Computed values

compound; space group; system; method; remark; result
non-crystalline CaMgSi2O6; -; reaction Ca-O + H2O → Ca-OH + H-O of one molecule with one Ca-O bond, at the bond with the lowest transition state found; r²SCAN+rVV10; "barely checked against measurements; a learned potential made the glass; probably about 0.2 eV too low, to judge by coupled cluster on molecules; the search is unsure in glasses with a metal; the molecule may have easier ways to react"; activation energy Ea from the lowest-energy pre-reaction state at the bond 0.26 eV
an N vacancy near the interface of Si3N4 on the polar faces of GaN; -; 3.7 Å into the amorphous Si3N4 from interface 1, the Ga face, (0001), of GaN against Si3N4, at a site bonded to 3 Si; HISS; "one site in one model; a metastable level in HSE06; the defect moves or rebonds away from this site; includes a wider rearrangement of the stack; not converged with the cell's size; the same calculation in HSE06 missed its lab check"; "(+1/0) charge transition level above the VBM of GaN 3.36 eV; (0/-1) charge transition level above the VBM of GaN 2.61 eV"
SiH3OH(a) → SiH3(a) + OH(a) on the molybdenum (321) surface; -; -; harmonic transition-state theory on RPBE//rev-vdW-DF2; it probably has a faster way to split; "log10(k1/s⁻¹), forward step, T = 200 °C 7.5; log10(k1/s⁻¹), forward step, T = 300 °C 8.4; log10(k1/s⁻¹), forward step, T = 400 °C 9.1; log10 of the backward rate constant in site⁻¹ s⁻¹ at 300 °C and unit coverages -2.6; log10 of the reaction probability per gas-surface collision at 300 °C 0.0"
(0001)-oriented 4H-SiC in which every outermost silicon atom carries one hydrogen atom; -; etch step (*C)3SiH + F2(g) → (*C)2SiHF + *CF (F2 breaking the Si-C back bond), 0.98 nm² cell; rev-vdW-DF2//r²SCAN+rVV10; "not checked against measurements; a ligand bridges two atoms, which the equation doesn't show; on the hexagonally stacked one of this polytype's two terraces"; energy change on forming the product from the separated reactants -1.88 eV
gas-phase reaction Al(dmap)I2 → Al(CH3)I2 + CH3N(CH3)CH2CHO; -; dmap: 1-dimethylamino-2-propoxide; rev-vdW-DF2//PBE0-D3(BJ); "the same calculation in ωB97M-V missed its lab check on main-group barriers; the saddle lies below the separated products"; single-step activation enthalpy at 298 K 255.7 kJ mol⁻¹
the gas-phase dissociative electron attachment e⁻ + Hf(EtCp)(NMe2)3 → Hf(EtCp)(NMe2)2⁻ + NMe2; -; -; ωB97M-V//ωB97X-D3(BJ); not checked against measurements; 0 K thermochemical limit for the reaction 3.88 eV
CO2* → CO* + O* on Ru(0001) precovered with 5.9 O/nm²; -; 1.02 nm² cell; RPBE//rev-vdW-DF2; "the barrier may be too high, as the path starts above the reactants' lowest state; it binds differently on the clean surface"; ΔETS relative to the clean surface (gas-phase reference for both) 0.80 eV
ordered Ge0.25Si0.75; P-4m2, No. 115; antimony substitutional on germanium, an ordered alloy; DD-RSH-CAM + a hydrogenic model with r²SCAN's band mass; this method missed its lab check; "charge-state transition level (+/0) referenced to the VBM 0.87 eV; charge-state transition level (+/0) under the CBM 0.03 eV"
H-terminated GaN(0001)-(2×2) with N adatoms; -; neutral O atom on N's site, 1.05 nm² cell; r²SCAN+rVV10; the polar slab has an unscreened field; "Bader charge of the O atom (in the second atomic layer) -1.35 e; Bader charge of the O atom (in the fourth atomic layer) -1.35 e; Bader charge of the O atom (in the sixth atomic layer) -1.35 e"
a-In–Ga–Zn–O with cation ratio In:Ga:Zn = 3:1:1; -; "O atom (bonded to 2 In and 1 Zn; 2.73 Å from the defect) at an O vacancy holding two H (charge +2; as one H on metal and a hydroxyl; the missing O was bonded to 2 In and 2 Zn; nearest metals In at 2.0 Å, Zn at 2.2 Å, In at 2.4 Å, Zn at 2.7 Å and Zn at 3.1 Å)"; r2SCAN meta-GGA; "not checked against measurements; a learned potential made the glass; without the cell's charged background, about 0.2 eV higher per unit of positive charge; with the core hole its sign may differ"; "O 1s binding energy shift without final-state effects, relative to the O average in the defect-free film -0.33 eV; ΔEB(O 1s, initial state) with respect to the same site in the defect-free cell 0.21 eV"
aqueous cleavage of the Si-O bond of Si(OH)3-OAs(OH)2 (a cluster model of arsenic-doped oxide) by water; -; 3 further explicit waters, in pure water, associative path; LC-ωPBE-D3(BJ)/SMD//B3LYP-D4; "this method missed its lab check; in ωB97M-V/SMD it lies below a neighboring minimum, so is no barrier from that side"; Gibbs free energy of the second transition state (H transfer) relative to the separated reactants at 25 °C 72.0 kJ mol⁻¹
CCCCC/Ir(111) adsorption system; -; -; rev-vdW-DF2; -; "q_Bader(ads) -0.81 e; adsorption-induced work function change at a coverage of one adsorbate per 1.03 nm² -0.14 eV; maximum harmonic vibrational wavenumber of the adsorbate 1688 1/cm"